{"compound": "PtNiCu₃", "space_group": "Imm2", "system": "(110) face, 8.4 Å thick layer", "method": "r²SCAN", "mean distance to the closest neighbouring atom [angstrom]": 2.493, "distance between the top and bottom atomic planes of the slab [angstrom]": 6.483, "smallest interatomic separation [angstrom]": 2.456}
{"compound": "Sr₂UCu₂S₅", "space_group": "C2/m", "system": "(010) face, 7.8 Å thick layer", "method": "GGA-PBEsol", "largest local magnetic moment (spin contribution) [μ_B]": 2.108}